DFT results

tetragonal IrLaSbO(100) slab (P4/nmm), 12.6 Å thick layer; DFT (r2SCAN); γ_surf: 1.05 J/m^2
MgNiSi (Pnma), (110) surface, 10.1 Å film; DFT (r2SCAN); γ_surf: 1.78 J/m^2
monoclinic SnCdAsSb(010) slab (Cc), 4.5 Å thick layer; DFT (r2SCAN); γ_surf: 0.42 J/m^2
tetragonal Ag2La4O(001) slab (I4/mmm), 15.1 Å thick layer; hybrid DFT (HSE06) (remark: doubtful: it includes the strain energy of another functional's geometry); γ_surf: 0.66 J/m^2
Ag3GeS4 (Pmn21), (110) surface, 10.2 Å film; GAM (remark: doubtful: it includes the strain energy of another functional's geometry); γ_surf: 0.17 J/m^2
monoclinic RuTa5(100) slab (C2/m), 14.5 Å thick layer; DFT (PBEsol); γ_surf: 3.42 J/m^2
tetragonal Sr4Ba3(101) slab (I4/mmm), 4.7 Å thick layer; r2SCAN+D4; γ_surf: 0.40 J/m^2
monoclinic Al2Cs2P2S(010) slab (C2/m), 4.0 Å thick layer; r2SCAN+SOC; γ_surf: 0.42 J/m^2